Task: estimate the GGA-PBE result for C2SiTi (P6_3mc, No. 186).
Answer: volume 11.8 Å³/atom